Computed values

compound	symmetry	system	theory	remark	result	observed
Zr6SnBi2	P-62m	(10-10) surface, 20.0 Å film	DFT-PBEsol	-	density of states within about 0.2 eV of the Fermi level 0.758 states/eV per atom	-
(11-20)-oriented ordered Ba0.75Ca0.25 surface	P-6m2, No. 187	6.3 Å film	vdW-DF3-opt2	doubtful: a label or description may not fit the structure that was computed	density of states within about 0.2 eV of the Fermi level 1.787 states/eV per atom	-
ScPtAgZn	-	(110) film, about 9 Å thick, with Au for the outermost Ag	DFT-HSE06	doubtful	density of states within about 0.2 eV of the Fermi level 0.358 states/eV per atom	-
Sc2Pt2Ga	-	thin (100)-oriented layer, about 8 Å thick (on the ordered crystal's own axes), with Al for the outermost Ga	optB88-vdW	-	density of states within about 0.2 eV of the Fermi level 0.786 states/eV per atom	-
Mn2Pd3	I4/mmm, No. 139	-	BLYP	not the ground state	density of states within about 0.2 eV of the Fermi level 0.459 states/eV per atom; spin polarisation near the Fermi level -40.25 %; largest spin moment on one atom 3.881 μB	Mn0.80Pd1.20 (alloy, CuAuI type, P4/mmm): ordered moment 4.2 μB (for Mn, 298 K, neutron diffraction)
FeCoPt	I4mm, No. 107	-	DFT-HSE06	-	density of states within about 0.2 eV of the Fermi level 0.349 states/eV per atom; spin polarisation near the Fermi level -39.87 %; largest spin moment on one atom 3.368 μB	-
(110)-oriented Mg5Zn surface	P4/mmm, No. 123	6.7 Å film	DFT-r2SCAN	-	density of states within about 0.2 eV of the Fermi level 0.472 states/eV per atom	-
(100)-oriented Nb2Au surface	P4/nmm, No. 129	8.4 Å film	DFT-HSE06	-	density of states within about 0.2 eV of the Fermi level 0.419 states/eV per atom	-
Sr3Ni3Ga4	R3m, No. 160	-	vdW-DF2	-	density of states within about 0.2 eV of the Fermi level 0.379 states/eV per atom	-
(110)-oriented PtCuAl surface	F-43m, No. 216	8.2 Å film	DFT-PBEsol	-	density of states within about 0.2 eV of the Fermi level 0.384 states/eV per atom	-
Po	R-3m	(10-10) surface, 6.9 Å film	DFT-r2SCAN	-	density of states within about 0.2 eV of the Fermi level 0.419 states/eV per atom	-
Pt4Pd3	Immm	(010) surface, 9.8 Å film	DFT-r2SCAN	-	density of states within about 0.2 eV of the Fermi level 1.732 states/eV per atom	-